First-principles data

r2SCAN with hybrid band edges predicts that amorphous La0.6Sc0.4O1.5 on 4H-SiC (remark: a learned potential made the glass; this method failed a lab check: barrier for electrons) has a conduction band offset (insulator relative to the semiconductor) of 0.206 eV.